Computed values

We ran PBEsol on HSE06 geometries on an N dangling bond (backed by three Ga) (charge -1; 1.0 Å into the Al0.25Ga0.75N from the interface at the N face (000-1) of Al0.25Ga0.75N; nearest its centre are N at 0.0 Å, Ga at 1.8 Å and Ga at 1.8 Å) in a stack of Si3N4/Al0.25Ga0.75N structure with polar interfaces (remark: atoms' shifts narrowly missed their lab check; one small model of the interface) and found that its initial-state N 1s binding-energy shift caused by the defect (one atom 3.1 Å from the defect's centre, the higher in value of 2 sorts there) is -0.42 eV, its initial-state N 1s binding-energy shift caused by the defect (one atom 3.2 Å from the defect's centre, the lower in value of 2 sorts there) is -0.54 eV, its initial-state N 1s binding-energy shift caused by the defect (mean over 4 atoms 3.2 Å from the defect's centre, the higher in value of 2 sorts there) is -0.44 eV and its initial-state N 1s binding-energy shift caused by the defect (one atom 3.3 Å from the defect's centre) is -0.48 eV.